Computed values

According to PET-OMAD-S (machine-learned potential), a ZnCd2Te3(0 1 0) slab in Imm2 (thickness t = 20.2 Å) has an E_surf of 0.27 J/m^2.

At the DFT (LDA) level, a slab cut parallel to the (110) plane of LaSe (lanthanum monoselenide) (~8 Å thick, outermost La replaced by Pb) shows an electron work function of 3.93 eV.

According to DFT-r2SCAN, a two-dimensional (2D) nanosheet of NiFeI4 in P2_1/m (layer number N = 1) has a calculated bandgap of 0.47 eV.

According to RPBE+D3, the (001) surface of CuAl4 in Immm (21.1 Å film) has a DOS within ~0.2 eV of E_F of 0.386 states/eV per atom.

At the DFT (LDA) level, Pt substituting for Co in CsCl-type CoSi in Pm-3m (25% Pt) shows a net spin magnetisation per cell of 0.108 μB and a maximum site-projected spin moment of 0.035 μB.

According to PET-MAD-S 1.6 (machine-learned potential), NbTaC in P31m has a C44 of 118.9 GPa, a maximum zone-centre vibrational frequency of the computational cell of 645.5 cm^-1, a Poisson's ratio (Hill) of 0.308, a polycrystalline longitudinal elastic wave velocity v_l of 5.781 km/s, a transverse sound velocity v_t of the polycrystalline aggregate of 3.045 km/s and a θ_D from elastic constants of 421.8 K.

According to PET-OMat-S (machine-learned potential), ordered YSc0.5In0.5N2 in I4/mmm has a volume per atom of 13.6 Å^3/atom.

According to DFT-PBEsol, a FeB-type hafnium monosilicide(1 0 0) slab (thickness t = 10.2 Å) has an E_surf of 2.70 J/m^2.

According to DFT-PBEsol, Ti substituting for Al in rhombohedral BiAlO3 in R3c (1 in 8) has a unit cell dimension a of 5.401 Å, a cell length c of 13.26 Å, a mean dopant–neighbour distance over the 6 closest atoms of 1.991 Å and a change in average atomic volume of 1.500 %.

At the DFT (LDA) level, a CoVSi(1 1 0) slab in F-43m (thickness t = 15.3 Å) shows an electron work function of 4.70 eV.

At the DFT-r2SCAN level, Sb substituting for Ru in RuO2 in P42/mnm (1 in 8) shows a DOS within ~0.4 eV of E_F of 0.543 states/eV per atom.

According to DFT-PBE, the (010) surface of InGaAlP3 in Cm (8.0 Å film) has an E_surf of 0.70 J/m^2.

At the HSE06@PBE level, a two-dimensional (2D) nanosheet of ordered BiBr1.5I1.5 (remark: doubtful) shows an electron affinity χ of 3.86 eV.

When VO2 (P21/c) is measured, the work function is 4.81 eV. At the DFT-PBE level, the (001) surface of rutile VO2 in P42/mnm (7.1 Å film) shows an electron work function of 4.82 eV.

According to DFT-PBEsol, a beta-tin(II) fluoride(0 0 1) slab in P2_12_12_1 (thickness t = 12.3 Å) has a mean nearest-neighbour distance of 2.075 Å, a vertical distance between the film's topmost and bottommost nuclei of 11.94 Å and a minimum atomic pair distance r_min of 2.070 Å.

According to DFT-r2SCAN, a neutral N vacancy (site 4 of 8) in SiGe5N8 in Pm (28-atom cell) has a calculated HOMO-LUMO energy gap ΔE_HL of 0.000 eV.